{"formula": "C10H8Br2Fe", "sg": "P21", "xc": "r²SCAN+rVV10", "bulk modulus K [GPa]": 12}
{"formula": "zinc blende beryllia", "xc": "r2SCAN", "DOS effective mass md* of the conduction band [m_e]": 1.0, "Nc at 300 K [per cm³]": 2.6e+19, "mh* [m_e]": 1.5, "effective hole mass for density of states calculations [m_e]": 5.1, "valence band effective density of states Nv at 300 K [per cm³]": 2.9e+20, "VB1–VB2 splitting [eV]": 0.00}
{"formula": "LiPbPuO5", "sg": "C2/c", "xc": "r2SCAN", "DOS effective mass md* of the conduction band [m_e]": 7.5, "Nc at 300 K [per cm³]": 5.1e+20, "ΔE to next CB (same spin) [eV]": 0.05, "mh* [m_e]": 3.1, "effective hole mass for density of states calculations [m_e]": 5.6, "valence band effective density of states Nv at 300 K [per cm³]": 3.3e+20}
{"formula": "Ba2Mg4Zn3In", "sg": "P-4m2", "xc": "r2SCAN", "volume [Å^3/atom]": 27}